Calculated properties

short-circuited Al/PbZr0.5Ti0.5O3/Al heterostructure (tetragonal P4mm film, all layers (001)-oriented), 16 cation planes thick, ending in (Zr,Ti)O2 below and PbO above, ordered alloy, fcc Al strained to fit the film, abrupt single-domain model, polarized toward the top interface
functional: RPBE on r2SCAN+rVV10 geometries
remark: not checked against measurements; an electrode reconstructed; carriers spilled into the film in r2SCAN+rVV10, so barriers and fields reflect a pinned band edge, not the interface
out-of-plane electric field Ez inside the film (negative if antiparallel to P): 2.7 MV/cm

adsorbate-free GaAs(110), band of the antisymmetric deformation of CH3 bonded to Si (mixed with the antisymmetric deformation of CH3 bonded to N; umbrella of CH3 bonded to N; 7 modes per cell) at the reacting site after the step SiMe3(NMe2) → SiMe3* + NMe2*, supercell cross-section 1.4 nm²
functional: rev-vdW-DF2
remark: not checked against measurements; the product may have lower forms
IR intensity per cell with the field normal to the surface: 5.8 km/mol

non-crystalline In-Zn oxide of metal composition In:Zn = 2:1, O atom (neighbours In at 2.09 Å (which has 6 O), In at 2.19 Å (6 O), In at 2.25 Å (5 O); 2.56 Å from the defect) at interstitial H (charge -1; as H on metal; nearest metals In at 1.8 Å, In at 1.9 Å, Zn at 2.6 Å, In at 3.2 Å and Zn at 3.5 Å)
functional: LAK on r2SCAN geometries
remark: such values missed their lab check; a learned potential made the glass; usually not the lowest form at this charge
C_Q(¹⁷O): 3.46 MHz
η (EFG): 0.38

ordered Mg0.25Zn0.75Se (P-43m, no. 215), Hf incorporated on the Mg sublattice (HfMg), ordered phase of the alloy
functional: r2SCAN with HSE06 band edges + a polaron self-interaction correction
0–0 transition energy for hole capture starting from charge state +1: 1.79 eV
structural relaxation energy after a defect of charge +1 captures a hole: 0.31 eV
avg. phonon energy (h⁺ capture at q = +1): 24 meV
HR factor S, lower limit (h⁺ capture, charge state +1): 13.1
classical hole capture barrier (q = +1): 1.75 eV
emission FWHM at 300 K for hole capture in charge state +1: 0.31 eV

hydroxylated α-Al2O3(0001) with 15.3 bridging OH per nm², reaction O-H* + In(acac)3 → O-In(acac)2* + Hacac (first ligand exchange), slab area 1.37 nm² per cell
functional: r2SCAN+rVV10
remark: not checked against measurements
binding energy of the reactant to the surface (negative if bound): -1.94 eV
ΔE from infinitely separated reactants to infinitely separated products: -0.48 eV
net energy change from isolated reactants to isolated products at the most favorable site examined: -0.97 eV
energy of reaction with all products still adsorbed, relative to the isolated reactants: -0.90 eV
volatile by-product desorption energy: 0.41 eV

ZrSiO4 (I41/amd), interstitial He, in the lowest form on its migration path
functional: r2SCAN meta-GGA
remark: not checked against measurements
V_rel (q = 0): 2.5 Å^3

gaseous SiCpF2, name: (cyclopentadienyl)difluorosilicon
functional: binary-encounter-Bethe (BEB) theory on Hartree-Fock orbitals with an ωB97M-V threshold
remark: not checked against measurements
total electron impact ionisation cross-section at 10 eV: 0.344 Å²
total electron impact ionisation cross-section at 12 eV: 1.01 Å²

single Ge impurity in porous organosilicate glass (SiCOH) with methyl groups numbering two-thirds of the Si atoms, charge q = 0, average of all cells
functional: r2SCAN meta-GGA
remark: not checked against measurements; the glass is a bond-switching model
Em for migration 10 Å away from the lowest-energy site: 2.85 eV

β-phase Si3N4 (0001) surface with areal densities of 6.0 NH2/nm² and 6.0 NH/nm², band of the Si-N stretch of NH2 bonded to Hf and Si (mixed with the motion of the slab's own bonds; 5 modes per cell) at the reacting site before the step N-HfCl3* + N2H4 → N-HfCl2(NHNH2)* + HCl (earlier: HfCl4 binds at N-H and loses Cl as HCl), supercell cross-section 1.5 nm²
functional: DFT (PBEsol)
remark: not checked against measurements
IR intensity per cell with the field normal to the surface: 70 km/mol

MgO, defect pair of Na incorporated on the Mg sublattice and a vacant O site (NaMg–VO), charge -1, atom: Na with 5 O at 2.22 to 2.24 Å, part of the defect
functional: r2SCAN meta-GGA
remark: leaves out electrons in basins with no nucleus
Na Bader charge q (ground state): 0.80 e

reaction Al(CH3)2Cl* → Al(CH3)Cl* + CH3* on Al/Ni-terminated NiAl(110) precovered with 3.0 (EtCp) per nm², cell cross-section 1.64 nm^2
functional: r2SCAN+rVV10//rev-vdW-DF2
remark: the same calculation in rev-vdW-DF2 missed its lab check on clean surfaces' barriers; it may split as it lands
Ea from the adsorbed reactant: 1.72 eV

Mo3Si (Pm-3n, no. 223), Ni_{i} diffusion
functional: optB86b-vdW on r2SCAN geometries
remark: not checked against measurements
3D migration barrier: 0.49 eV
formation energy of the highest transition state for Ni migration, referenced to bulk Ni: 4.96 eV

Hf(NH3)I(a) → HfI(a) + NH3(a), HfN(100), Hf/N termination
functional: harmonic transition-state theory on r2SCAN+rVV10//rev-vdW-DF2
remark: the same calculation in rev-vdW-DF2 missed its lab check on barriers; the saddle is mainly another motion than the bond's breaking
log10 k_fwd (s⁻¹) at 200 °C: 3.1
log10 k_fwd (s⁻¹) at 300 °C: 4.6
log10 k_fwd (s⁻¹) at 400 °C: 5.7
base-10 logarithm of the per-site reverse rate constant in s⁻¹ at 300 °C and unit coverages: 6.0

antiparallel bilayer HfS2 sliding from AbC AcB to AbC BaC stacking, at 1 GPa vertical pressure, sites listed from the bottom up, capitals for anions
functional: optB86b-vdW
remark: not checked against measurements
maximum lateral force per unit area during interlayer sliding: 365 MPa

Ru at the Σ7 (321)[-111] symmetric tilt grain boundary in fcc Cu, substituting for Cu, 4.18 solute atoms per nm²
functional: r2SCAN meta-GGA
remark: the functionals differ on the solute's moment
Ru dopant magnetic moment: 0.78 μB

gaseous SeMe(OSiMe3), name: methyl(trimethylsiloxo)selenium
functional: ωB97X-D3(BJ)
zero-point energy correction: 4.186 eV

a-ZnSnO3, reaction Sn-O + HF → Sn-F + H-O of one molecule with one Sn-O bond, lowest of all such bonds tested
functional: r2SCAN+rVV10
remark: this method missed its lab check on reaction energies; a learned potential made the glass; the search is unsure in glasses with a metal; the attacked bond doesn't fully break
reaction energy ΔE referenced to the isolated molecule and the bare glass, negative if favorable: -1.05 eV

interstitial H near the interface of Al2O3 on Ge(001), 3.9 Å into the Ge from interface 1, the upper (001) face of Ge against Al2O3, bonded to 2 Ge at charge +1, bonded to 1 Ge at charge -1
functional: HISS
remark: one site in one model; the same calculation in HSE06 missed its lab check
(+1/-1) charge transition level above the Ge VBM: 0.59 eV

diamond (C), defect pair of a substitutional Ge atom and a substitutional Mg atom (GeC–MgC), total magnetic moment 1 μB for q = +1 and 0 μB for q = 0
functional: r2SCAN meta-GGA
remark: it has rearranged away from the named sites; such energies were too low in their lab check
vertical emission energy for radiative electron capture at charge state +1: 4.10 eV
vertical photoionization energy for hole emission from charge state +1: 0.26 eV

4H-SiC, N interstitial defect (N_{i}), 4H polytype, -1 charge state, defect concentration 1×10²⁰ cm⁻³, free-carrier scattering neglected, directionally averaged
functional: PBEsol (partly with r2SCAN force constants) + T-matrix and Boltzmann transport
remark: the same calculation in r2SCAN missed its lab check on dopants that give free carriers; the defect's scattering is probably a little low; from a small supercell, whose images affect the defect strongly
LTC at 300 K with the defect modelled as massless and altering only the interatomic force constants: 166 W/(m·K)

zinc-blende InP (F-43m), Ga on P's site, in its lowest form at each charge
functional: DD-r2SCAN
remark: the spin is unsure
lowest eigenvalue of the elastic dipole tensor in charge state 0 (positive for lattice expansion): 2.1 eV
intermediate eigenvalue of the elastic dipole tensor in charge state 0 (positive for lattice expansion): 3.1 eV
largest principal value of the elastic dipole tensor in charge state 0 (positive for lattice expansion): 7.7 eV

saddle point for N migration into the Si-terminated (021) surface of ZrSi2, axes c < a < b, the most weakly bound atom of an adsorbed layer of 9.8 N atoms/nm² (6 per cell), with the others left on the surface, between its most stable site up to 2.58 Å deep and that 2.58 to 5.16 Å deep
functional: rev-vdW-DF2
remark: the layer reconstructs the surface, and other reconstructions may be lower
lower frequency of the two N modes orthogonal to the reaction coordinate in a rigid host: 399 cm^-1
wavenumber ν̃ of the higher of two localised N modes across the path in a static lattice: 674 cm^-1

single Cl adatom on the Ni(100) surface
functional: transition-state theory on RPBE
remark: the same calculation in r2SCAN+rVV10 missed its lab check on barriers; only a scale, as the barrier is under 3 kT
hop frequency per pathway in the easiest direction at 250 °C: 9.3e+10 s⁻¹
hop frequency per pathway in the easiest direction at 400 °C: 1.7e+11 s⁻¹

individual Co adatom at the Al(111) B-step with triangular microfacets
functional: r2SCAN+rVV10
remark: this method missed its lab check on barriers; the adatom is metastable, as it's lower once it enters or rearranges the surface; it may sink or react before it hops; a lower route may have been missed
step-descent barrier by hopping, from the upper step edge: 0.582 eV